Computed values

| crystal | space group | case | theory | remark | result | experimental value |
|---|---|---|---|---|---|---|
| PbO | Pmn2_1, #31 | two-dimensional (2D) nanosheet, 2 layers thick | PBE+D3(BJ) | - | energy of cleavage 0.4 J/m² | - |
| Nb2GeSe | Imm2, #44 | - | PET-MAD-S 1.6 (machine-learned potential) | - | E_f -0.6 eV per atom | - |
| Ga4AlAs4Sb | Cm | - | DFT (PBEsol) | - | E_f -0.3 eV per atom | - |
| Li4NI | R-3m, #166 | neutral I vacancy, 24-atom host supercell | HSE03 | doubtful: the moment doesn't fit the electron count, so bands are partly filled on this k-mesh | calculated widest DOS gap near the Fermi level E_F 0.469 eV; calculated ε(lowest unoccupied) − ε(highest occupied) 0.000 eV; net spin magnetic moment per cell 0.502 μ_B; maximum spin magnetic moment on a single atom 0.010 μ_B | - |
| SrCaScVO6 | I-4 | - | PET-MAD-S 1.6+D3(BJ) (machine-learned potential) | - | highest Gamma-point phonon wavenumber of the calculated cell 818.2 cm⁻¹ | - |
| BiLaOSe2 | P4/nmm, #129 | (100) facet, 8.2 Å thick | PBE+D3(BJ) | - | VBM depth below vacuum 4.9 eV | - |
| MoWSO3 | Amm2, #38 | - | DFT (PBEsol) | - | atomic volume 13 A^3/atom | - |
| L12 PdFe3 | - | neutral Pd vacancy, 32-atom host supercell | DFT (PBE) | - | electronic density of states near the Fermi level (within about 0.4 eV) 1.144 states/eV per atom; electron spin polarization in an energy window around E_F -64.92 %; net spin magnetic moment per cell 67.43 μ_B; maximum spin magnetic moment on a single atom 2.750 μ_B | - |
| Ir3CoMn4Si4 | Pm, #6 | - | DFT (LDA) | - | E_f -0.4 eV per atom | - |
| IrRu | P4/mmm, #123 | - | DFT (PBEsol) | - | electronic density of states near the Fermi level (within about 0.4 eV) 0.906 states/eV per atom | - |
| α-InCuSe2 | - | Al-for-In substitution, 1 out of 8 | DFT (PBEsol) | - | substitutional energy -0.7 eV | - |
| ordered Ge0.5Si2.5N4 | Pm, #6 | neutral Ge-on-N antisite (site 6 of 8), 28-atom host supercell | DFT (PBE) | - | mean outward relaxation of the nearest neighbours around the defect 0.119 Å; largest host-atom relaxation distance 0.289 Å | - |
| SnGeSi4 | Imm2 | - | DFT (PBE) | - | lattice parameter a 4.029 Å; b 4.034 Å; lattice parameter c 17.16 Å; density 3.617 g/cc; mean nearest-neighbour (NN) spacing 2.443 Å; minimum pair distance r_min (H atoms omitted) 2.402 Å | - |
| SnSi2CGe2 | Imm2, #44 | (100) facet, 7.2 Å thick | optB88-vdW | - | vacuum work function 4.8 eV | - |
| PtCu3 | P2/m | (100) surface, 4.2 Å film | DFT (LDA) | - | vacuum work function 5.6 eV | - |
| As2SeS2 | Cm, #8 | - | PBE+D3(BJ) | - | atomic volume 21 A^3/atom | - |
| AlGaInP3 | P3m1, #156 | (11-20) facet, 4.0 Å thick | PBE0@PBE | - | VBM depth below vacuum 6.5 eV | - |
| Rh4CuCoO8 | F-43m, #216 | - | CHGNet 0.3.0 (machine-learned potential) | - | polycrystalline transverse sound velocity 2.034 km/s; θ_D^el 303.8 K | - |
| GaBa3N3 | P6_3/m, #176 | (0001) facet, 8.5 Å thick | DFT (PBEsol) | - | mean nearest-neighbour (NN) spacing 2.233 Å; film thickness measured between the outermost atomic centers 5.732 Å; minimum interatomic distance 1.918 Å | - |
| NiCoH2 | P4/mmm, #123 | - | LDA (VWN) | doubtful: it includes the strain energy of another functional's geometry | ΔE_mix vs. Fm-3m NiH and Fm-3m CoH 38.19 meV/atom | - |
| Hf2CN | R-3m, #166 | neutral C-on-N antisite, 28-atom host supercell | DFT (r2SCAN) | - | mean outward relaxation of the nearest neighbours around the defect -0.015 Å; largest host-atom relaxation distance 0.018 Å | - |
| In6P3Sb2As | Cm | - | DFT (PBEsol) | doubtful | Voigt–Reuss–Hill shear modulus 23.00 GPa; VRH-averaged elastic modulus E 60.47 GPa; Poisson's ratio (Voigt–Reuss–Hill average) 0.314; theoretical Vickers hardness (H_v, empirical model) 3.473 GPa; polycrystalline longitudinal elastic wave velocity v_l 4.009 km/s; polycrystalline transverse sound velocity 2.086 km/s | - |
| Cu8O2SeS | F-43m, #216 | - | r2SCAN+D4 | - | CBM effective mass 0.56 m_e | - |
| Ag3Ni | P4/mmm, #123 | (110) facet, 8.0 Å thick | EAM (force field) | - | E_surf 1.1 J/m² | - |
| AlZnV2 | P4/mmm, #123 | (110) facet, 5.5 Å thick | DFT (PBEsol) | - | vacuum work function 4.3 eV | - |
| Sb8Se5STe6 | P1, #1 | two-dimensional (2D) nanosheet, 1-layer-thick film | PBE+D3(BJ) | doubtful | energy of cleavage 0.4 J/m² | - |
| WC-type TaN | - | (11-20) facet, 8.8 Å thick | DFT (LDA) | - | vacuum work function 4.7 eV | TaN (phase not stated): work function = 4.3 eV (film, approximate, gate metal) |
| AlGaInAs3 | Imm2, #44 | - | WC | doubtful: it includes the strain energy of another functional's geometry | E_f -0.3 eV per atom | - |
| Ag | R-3m, #166 | (0001) facet, 7.3 Å thick | rev-vdW-DF2 | - | calculated band gap 0.0 eV | bulk Ag (phase not stated): band gap = 0 eV (a metal, no gap) |
| ordered Sc0.5Al0.5N | P3m1, #156 | (11-20) facet, 8.3 Å thick | DFT (PBE) | - | VBM depth below vacuum 4.3 eV | - |
| Fe | - | thin film exposing the (110) face, thickness ≈ 11 Å | DFT (PBE) | doubtful | electronic density of states near the Fermi level (within about 0.2 eV) 1.793 states/eV per atom | - |
| In3AsSb2 | P3m1, #156 | - | DFT (PBE) | doubtful | electronic density of states near the Fermi level (within about 0.2 eV) 0.030 states/eV per atom | - |